r²SCAN+rVV10 predicts that BaPd₂InSb [P4/nmm] has a zz component of the Ba electric-field-gradient tensor in its principal axis system of -1.04 ×10²¹ V/m², a ηQ(Ba) of 0.00, a magnitude of the Ba quadrupole coupling constant of 5.96 MHz, a highest Ba NQR frequency of 2.98 MHz, a zz component of the In electric-field-gradient tensor in its principal axis system of -5.61 ×10²¹ V/m² and a ηQ(In) of 0.00. r²SCAN gives RbCuZrS3 [Cmcm] an effective electron mass in the a direction of 0.33 m0, an electron effective mass along c of 8.3 m0 and a conduction-band effective mass along b of 12 m0. r²SCAN predicts that the Mössbauer signal from 151Eu nuclei in EuBN₂ [R-3c] has a chemical isomer shift of europium with respect to EuF₃ of -1.7 mm/s. r²SCAN gives V₄ZnSnC₂ [P-6m2] a 5p orbital population per Sn atom (occupied states) of 2.8, a 2p orbital population per C atom (occupied states) of 3.3 and a band center ε_2p − EF of occupied C states of -4.50 eV.